Computed values

When VO2(R) (+3% shear deformation between [001] and [100]) is calculated with r2SCAN meta-GGA, the magnetic moment is 0.33 μB/atom.